Calculated properties

Ti3Ag5 (space group Amm2); r2SCAN; volume 17 Å³/atom
CaIn2Te4 (space group Cccm); LDA; volume 32 Å³/atom